crystal, symmetry, system, method, remark, result, expt.
Pb2CdTeO6(100) surface, C2/c, -, DFT-r2SCAN, may be polar, E_surf 1.16 J m⁻², -
Hf3AlN, Cmcm, no spin, DFT-r2SCAN, -, volume per atom 16.6 A^3/atom, -
DyIr2Si2, I4/mmm, (104) surface, DFT-r2SCAN, -, E_surf 1.93 J m⁻², -
Ca2Sn3O8, C2/m, -, r2SCAN with independent particles and HSE06's gap, -, Abbe number 41.7; polarization-dependent absorption edge shift 0.23 eV; IPA optical dielectric constant 3.30; theoretical maximum solar cell efficiency for a film 500 nm thick 0.0 %; linear absorption coefficient at a wavelength of 589 nm 0.00 per μm, -
Rh2Ag, P-3m1, -, linear response in r2SCAN, -, EPC constant λ 0.33, -
Tl2Cu3(SeO3)6, P-1, -, r2SCAN+U, -, ΔHf -0.90 eV/atom, -
MgZnO2, Pna21, -, DFT-HSE06, -, computed E_gap 3.87 eV, "Mg0.5Zn0.5O (alloy): band gap 4.5 eV (film, metastable solid solution)"
YBiTe, Pnma, -, r2SCAN+rVV10, -, mass density 7.95 g/cc; energy above the convex hull of competing phases 30 meV/atom; energy of cohesion 4.29 eV/atom, -
LaNi4Cu, P-6m2, (10-10) surface, DFT-r2SCAN, -, E_surf 1.72 J m⁻², -
Sr2CuO3, Immm, -, r2SCAN+U, -, mass density 5.47 g/cc; energy above the convex hull of competing phases -30 meV/atom, -
Zr5Sn2C3, R-3m, -, "the Boltzmann equation for a metal (r2SCAN, scaled by Ziman's formula, with PBEsol's spin-orbit correction)", -, "Ziman resistivity ρe-ph at T = 77 K (r²SCAN plus SOC correction, if any) 2.49 μΩ-cm", -
CaFeF5, P21/c, -, r2SCAN+U, -, ΔHf -3.32 eV/atom, -
Zn2Si2AsP3, C2, -, r2SCAN+rVV10, -, magnetization M 0.00 Bohr magnetons per atom, -
L12 Fe3Ga, Pm-3m, -, DFT-r2SCAN, -, "ratio of the second-largest to the largest principal plasma energy 1; flat-surface solar absorptance 35 %; T_vis (daylight, 10 nm thick film) 20 %; −ε1/ε2 at 250 nm 0.111; reflectance R at λ = 250 nm 38 %; polarization contrast in reflectance at 250 nm 0 points", -
SrPdTeO6, P312, -, DFT-HSE06, -, volume per atom 14.0 A^3/atom, -
MgTiN2, R-3m, -, DFT-HSE06, -, volume per atom 9.7 A^3/atom, -
InAsSe, C2/m, -, vdW-DF-cx, -, volume per atom 25.4 A^3/atom, -
CdV2O6, Pbcn, -, "strained cells' levels (r2SCAN, without spin-orbit coupling)", -, electron deformation potential 0.7 eV, -
Sc2In, P63/mmc, -, time-dependent r2SCAN, -, main peak position of the TDDFT energy-loss function 13.3 eV, -
Cd3SiO5, P4/nmm, -, DFT-r2SCAN, -, bulk modulus B 140 GPa, -
HfIrCu, Pnma, -, DFT-r2SCAN, -, volume per atom 16.1 A^3/atom, -
BaCu2Ge, R-3m, spin-orbit: if heavy, "phonons alone in r2SCAN, at 300 K", -, "intrinsic (phonon-limited) resistivity ρe-ph at T = 300 K (r²SCAN plus SOC correction, if any) 35.35 μΩ-cm; electron mean free path λ at 300 K (r2SCAN, with any SOC correction) 5.5 nm", -
Ba3ZnGa, Amm2, spin-orbit: if heavy, r2SCAN with the coupling to phonons, -, "Sommerfeld coefficient γ (r2SCAN, SOC-corrected where applicable) 13.01 mJ/(mol K²)", -
Mg16InAl12, I-43m, -, DFT-r2SCAN, -, "300 K resistivity of 8-nm-wide square nanowires from r2SCAN, corrected for spin-orbit interaction where applicable 42.4 μΩ-cm; electron transport relaxation time τtr at 300 K (Drude model, r2SCAN, incl. any SOC correction) 15.6 fs; Ziman resistivity ρe-ph at T = 77 K (r²SCAN plus SOC correction, if any) 2.11 μΩ-cm; ωp (r2SCAN + SOC correction, if any) 4.42 eV; temperature coefficient of the phonon-limited resistivity at 300 K (r2SCAN, with any spin-orbit correction) 0.378 % per K; maximum-to-minimum directional resistivity ratio from r2SCAN with any spin-orbit coupling correction 1.00", -
La3Mg7In4(100) surface, C2/m, -, r2SCAN+rVV10, -, E_surf 1.09 J m⁻², -
Y3AlO6, Cmc21, -, DFT-HSE06, -, static dielectric constant κ 13.3, -
Mg3Ga3Al(103) surface, Imm2, -, DFT-r2SCAN, -, E_surf 0.73 J m⁻², -
HoMnGe, Pnma, -, DFT-r2SCAN, 4f moments left out, largest atomic magnetic moment 3.81 μB; saturation magnetisation μ_0M_s 0.00 T; abs(P(EF)) 0.00 %; magnetic energy difference ΔE = E_other − EFM (lowest-energy other order) -72 meV per magnetic atom, -
Ag2MgSiTe4, I-4, "temperature: 600, bands: hse06, carriers: electrons, doping: 19", perturbation theory (r2SCAN), -, high-frequency dielectric constant ε∞ used in the AMSET calculation 7.9, -
A15 V3Au(210) surface, -, -, DFT-r2SCAN, -, E_surf 2.27 J m⁻², -
CaCu4Al8, I4/mmm, (310) surface, DFT-r2SCAN, -, work function φ 4.15 eV, -
Rh3CdB, Pm-3m, -, DFT-r2SCAN, -, computed E_gap 0.00 eV, -